rev-vdW-DF2 run on CH3CHCH2 adsorbed on Co(0001) finished: d(C_ads–Co_surf), shortest = 2.02 Å, longest intra-adsorbate C-H bond length = 1.13 Å, maximum C–C bond distance in the adsorbate = 1.51 Å
rev-vdW-DF2 run on CH3CH(CH3)NCH2 on the Al/Co-terminated (110) surface of CoAl finished: d(C_ads–Co_surf), shortest = 2.03 Å, d(C_ads–Al_surf), shortest = 2.48 Å, d(H_ads–Co_surf), shortest = 1.62 Å, d(N_ads–Al_surf), shortest = 1.97 Å, d(N_ads–Co_surf), shortest = 1.99 Å, d(C–H) in the adsorbate = 1.24 Å
rev-vdW-DF2 run on CpH adsorbed on Si-terminated CoSi2(111) finished: d(C_ads–Co_surf), shortest = 2.21 Å, d(C_ads–Si_surf), shortest = 1.94 Å, maximum C–C bond distance in the adsorbate = 1.55 Å
rev-vdW-DF2 run on SiI2OC(CH3)(CHC(CH3)(O)) adsorbed on Co/Si-terminated CoSi(100) (remark: an adsorbate has partly split; some starts fell apart, so it may be short-lived) finished: d(C_ads–Co_surf), shortest = 2.10 Å, d(O_ads–Si_surf), shortest = 1.72 Å, d(Si_ads–Co_surf), shortest = 2.19 Å, d(I_ads–Co_surf), shortest = 2.63 Å, d(I_ads–Si_surf), shortest = 3.08 Å, maximum C–C bond distance in the adsorbate = 1.50 Å